DFT results

When LaNb$_3$O$_6$ (No. 193) is calculated with r²SCAN, the density is 6.26 g/cm³, the energy above competing phases is -48 meV/atom and the cohesive energy is 7.02 eV/atom.
We ran a learned potential, on a structure that the potential relaxed and DFT didn't on Al$_5$CsCu$_8$ (No. 140) and found that its volume by a learned potential, on a structure that it relaxed and DFT didn't is 15.47 Å³ per atom, its formation energy by a learned potential, on a structure that it relaxed and DFT didn't is -0.055 eV per atom and its energy above rivals by a learned potential, on a structure that it relaxed and DFT didn't is 133 meV per atom.
When CdGaSSb (No. 160) is calculated with r²SCAN+rVV10, the shear modulus is 26 GPa and the Young's modulus is 68 GPa.
We ran r²SCAN on Hf$_4$N$_4$Ta (No. 87) and found that its shear modulus is 158 GPa and its Young's modulus is 395 GPa.
We ran r²SCAN on a neutral Ti vacancy in Rh2TiIn (I4/mmm) (Ti-rich) and found that its formation energy is 3.00 eV.
When La4Sb3Te (Pmmm) is calculated with r²SCAN+rVV10, the bulk modulus is 59 GPa.
We ran r²SCAN on Ca$_6$F$_{16}$GdNa (No. 187) (gap: HSE06, wavelength: 589, thickness: 500) and found that its calculated Kane energy of the transition across the least direct gap is 0.00 eV.
When In$_3$Rh (No. 136) is calculated with r²SCAN, the shear modulus is 49 GPa and the Young's modulus is 125 GPa.
When the (211) surface of Ni2AlSi (Fm-3m) (no spin) is calculated with r²SCAN, the surface energy is 1.66 J/m².
We ran r²SCAN on Ga$_2$Pt$_3$Si$_4$ (No. 44) and found that its shear modulus is 34 GPa and its Young's modulus is 94 GPa.
When In$_2$K$_5$S$_4$SbTe$_4$ (No. 111) is calculated with r²SCAN+rVV10, the formation energy is -0.93 eV per atom.
When Cu2ZnSiTe2Se2 (C2) is calculated with r²SCAN, the shear modulus is 29 GPa and the Young's modulus is 76 GPa.
When HSQ (No. 148) is calculated with r²SCAN+D4, the net magnetic moment is 0.00 μB per atom.
We ran HSE06 on ordered CsSbTe$_{0.5}$S$_{1.5}$ (No. 2) and found that its calculated band gap is 1.81 eV.
When C$_{19}$Lu$_{12}$V$_8$ (No. 166) is calculated with r²SCAN, the shear modulus is 133 GPa and the Young's modulus is 320 GPa.
We ran r²SCAN+rVV10 (on a learned potential's structures, which DFT didn't relax again where its forces were small, with any size correction from that potential's own relaxations) on Sn5O8 (P21/c) and found that its migration barrier for O by vacancies along the easiest path is 0.75 eV.